First-principles data

formula & space group & case & theory & result \\
\hline
LaPt$_2$Si$_2$ & P4/nmm & applied [001]–[110] shear of +1.2% & GGA-PBE & mean distance to the nearest neighbour 2.630 Å; shortest distance from Pt to its first shell of neighbours 2.467 Å; longest distance from Pt to its first shell of neighbours 2.521 Å \\
Ga$_3$AlPSb$_3$ & Cm & applied [100]–[010] shear of +2.4% & GGA-PBE & mean distance to the nearest neighbour 2.537 Å; shortest distance from Al to its first shell of neighbours 2.416 Å; longest distance from Al to its first shell of neighbours 2.704 Å \\
CuSiP$_2$ & I-42d & (001) plane strained biaxially by +2.4%, remaining dimensions unchanged & GGA-PBE & mean distance to the nearest neighbour 2.314 Å; shortest distance from Si to its first shell of neighbours 2.311 Å; longest distance from Si to its first shell of neighbours 2.311 Å \\
chromite (FeCr$_2$O$_4$) & - & (001) plane strained biaxially by +2%, remaining dimensions unchanged & GGA-PBEsol & mean distance to the nearest neighbour 1.985 Å; shortest distance from Fe to its first shell of neighbours 1.982 Å; longest distance from Fe to its first shell of neighbours 1.982 Å \\
GaAl$_3$PAs$_3$ & Pm & constrained to the InAl$_3$PAs$_3$ lattice & GGA-PBEsol & mean distance to the nearest neighbour 2.456 Å; mean distance from the Ga site to its 4 nearest neighbours 2.488 Å \\
Hf$_2$TiTaN$_4$ & P2/m & constrained to the Hf$_2$TiVN$_4$ lattice & GGA-PBE & mean distance to the nearest neighbour 2.179 Å; mean distance from the Ta site to its 6 nearest neighbours 2.190 Å \\
CdGeCO & P3m1 & on the lattice of SnGeCO & r2SCAN meta-GGA & mean distance to the nearest neighbour 2.045 Å; mean distance from the Cd site to its 4 nearest neighbours 2.231 Å \\
TiSSe & - & freestanding sheet & GGA-PBE & mean distance to the nearest neighbour 2.470 Å; height between the outermost atoms 2.967 Å; lattice constant a 3.477 Å; mean distance from the Ti site to its 6 nearest neighbours 2.498 Å \\
Hf$_3$Si$_3$N$_8$ & R3 & constrained to the Ge$_3$Si$_3$N$_8$ lattice & GGA-PBEsol & mean distance to the nearest neighbour 1.838 Å; mean distance from the Hf site to its 4 nearest neighbours 2.016 Å \\
In3AlB2N6 & Cm & on the lattice of Ga3AlB2N6 & r2SCAN meta-GGA & mean distance to the nearest neighbour 1.668 Å; mean distance from the In site to its 4 nearest neighbours 2.028 Å \\
WGeSi & Cm & +3% uniaxial deformation along [010], cell otherwise fixed & r2SCAN meta-GGA & mean distance to the nearest neighbour 2.617 Å; shortest distance from W to its first shell of neighbours 2.616 Å; longest distance from W to its first shell of neighbours 2.729 Å \\
SrBiSe$_2$F & - & freestanding sheet, constrained to the SrBiS$_2$F lattice & GGA-PBEsol & mean distance to the nearest neighbour 2.616 Å; height between the outermost atoms 12.23 Å; mean distance from the Se site to its first shell of neighbours 2.844 Å \\
Fe7Ge4 & P-6m2 & +1% biaxial strain in the (11-20) plane, other dimensions held & GGA-PBE & mean distance to the nearest neighbour 2.408 Å; shortest distance from Ge to its first shell of neighbours 2.354 Å; longest distance from Ge to its first shell of neighbours 2.708 Å \\
PtMoTe4 & P-6m2 & +2% biaxial strain in the (0001) plane, other dimensions held & rev-vdW-DF2 & mean distance to the nearest neighbour 2.745 Å; shortest distance from Pt to its first shell of neighbours 2.717 Å; longest distance from Pt to its first shell of neighbours 2.717 Å \\
Fe$_2$In & Cmmm & constrained to the Fe$_2$Al lattice & GGA-PBEsol & mean distance to the nearest neighbour 2.386 Å; mean distance from the In site to its 14 nearest neighbours 2.626 Å \\
C54-TiSi$_2$ & - & (001) plane strained biaxially by +1.5%, remaining dimensions unchanged & GGA-PBE & mean distance to the nearest neighbour 2.556 Å; shortest distance from Si to its first shell of neighbours 2.548 Å; longest distance from Si to its first shell of neighbours 2.844 Å \\